With DFT (r2SCAN), we obtain for MgSnS2 (P4/mmm) a density of states within about 0.4 eV of the Fermi level of 0.048 states/eV per atom and an energy relative to the Pmmm order of 53.26 meV/atom.
With r2SCAN+rVV10, we obtain for Zr4MgN5 (I4/m) a volume of 11.7 Å³ per atom.